{"formula": "AlCl2I on Al-terminated gamma-TiAl(110)", "xc": "rev-vdW-DF2", "remark": "some starts fell apart, so it may be short-lived", "shortest Al-Ti distance (adsorbate Al, surface Ti) [Å]": 2.68, "shortest bond from adsorbate Al to surface Al [Å]": 2.77, "shortest Cl-Al distance (adsorbate Cl, surface Al) [Å]": 2.38, "shortest I-Al distance (adsorbate I, surface Al) [Å]": 2.98, "d_max(Al-Cl) within the adsorbate [Å]": 2.38, "intra-adsorbate Al–I bond length [Å]": 2.67}
{"formula": "Cu2InLu2", "sg": "P4/mbm", "case": "structure optimized with r2SCAN", "xc": "r2SCAN+SOC", "ballistic conductance per unit area across the (001) plane [×10¹⁵ S/m²]": 0.735, "ballistic conductance per unit area across the (100) plane [×10¹⁵ S/m²]": 0.448, "ballistic conductance per unit area across the (110) plane [×10¹⁵ S/m²]": 0.425, "ballistic conductance per unit area across the (101) plane [×10¹⁵ S/m²]": 0.734, "ballistic conductance per unit area across the (111) plane [×10¹⁵ S/m²]": 0.713}
{"formula": "amorphous SiO2 surface with OH at an areal density of 4.1 nm⁻²", "case": "Zr atom (in ClZr; bonded to Cl, and to 3 O of the surface) of the adsorbed product of the step O-H* + (O)2ZrCl2* → (O)3ZrCl* + HCl (earlier: ZrCl4 binds at O-H and loses Cl as HCl, then the grafted group loses Cl as HCl to another O-H), adsorbed at an areal density of 0.69/nm²", "xc": "HSE06 ΔSCF on r2SCAN+rVV10 geometries", "remark": "its lab check passed, but had no case like this; one small patch, and a learned potential made the glass; the surface is metastable, as it has a lower form; its calibration, in a metal, may not carry over; the product may have lower forms; less sure for a transition metal in a compound", "Zr 3d5/2 XPS peak position on a binding-energy scale zeroed at the adsorbate-free surface's vacuum level and calibrated with one measured line [eV]": 188.57}
{"formula": "copper dialuminide", "sg": "I4/mcm", "case": "N trapped at a vacancy of Al, N adjacent to 4 Al", "xc": "r²SCAN", "remark": "not checked against measurements", "binding energy of interstitial nitrogen to the vacancy excluding ZPE (positive for attraction) [eV]": 0.25, "binding energy Eb between the vacancy and the N interstitial (zero-point vibrations included, positive if binding is favourable) [eV]": 0.25}
{"formula": "O2* ⟶ 2 O* on NbSi2(10-12) with Si termination", "xc": "RPBE//rev-vdW-DF2", "remark": "it probably has a faster way to split; no saddle, as the path falls straight to the products", "forward barrier on the proposed reaction coordinate, measured from the adsorbed reactant [eV]": 0.04, "barrier along the proposed path, relative to the gas-phase reactant [eV]": -1.93}
{"formula": "coincidence interface of Al3Sc(111) with O-terminated α-quartz SiO2(0001)", "case": "3:4 coincidence cell, rotation angle 30°, SiO2 strained by 1.7% and 1.7%", "xc": "r²SCAN", "remark": "an idealized interface; the partner has distorted; a lower structure may exist", "minimum interfacial Al-O distance [Å]": 1.75, "minimum interfacial Al-Si distance [Å]": 2.98, "minimum interfacial Sc-O distance [Å]": 2.05, "minimum interfacial Sc-Si distance [Å]": 3.06}
{"formula": "InGaZnO4 (amorphous, quench rate = 3 K/ps)", "case": "In atom (neighbours O at 2.14, 2.15, 2.18, 2.22, 2.31 and 2.52 Å; nearest metal Zn at 3.03 Å; 2.76 Å from the defect) at interstitial H (charge 0; as H on metal; nearest metals In at 2.0 Å, Ga at 2.1 Å, Ga at 2.7 Å, Ga at 2.7 Å and In at 2.8 Å)", "xc": "HSE06 on r2SCAN geometries", "remark": "a learned potential made the glass; the structure isn't a minimum in HSE06; this method's Ga and In couplings were 30 to 70% too small in two measured radicals; the isotropic part lacks core polarization; this form is never the stable one in HSE06", "isotropic hyperfine interaction with the indium-115 nucleus [MHz]": -41.6, "principal ¹¹⁵In hyperfine coupling constant of least magnitude [MHz]": -40.6, "principal value of A(¹¹⁵In) with the second-largest magnitude [MHz]": -41.3, "principal hyperfine parameter Aii of ¹¹⁵In (largest in magnitude) [MHz]": -42.8}
{"formula": "amorphous Ga2O3", "case": "O atom (bonded to 3 Ga; 3.71 Å from the defect) at an O vacancy (charge +2; the missing O was bonded to 3 Ga; nearest metals Ga at 2.4 Å, Ga at 2.5 Å, Ga at 2.6 Å, Ga at 3.5 Å and Ga at 3.5 Å)", "xc": "r²SCAN", "remark": "not checked against measurements; a learned potential made the glass; includes a lasting rearrangement of the glass; without the cell's charged background, about 0.2 eV higher per unit of positive charge; with the core hole its sign may differ", "O 1s BE shift (initial state only) vs. mean O BE of the defect-free film [eV]": 0.09, "initial-state contribution to the O 1s binding energy shift, referenced to the same atom with no defect present [eV]": -0.10}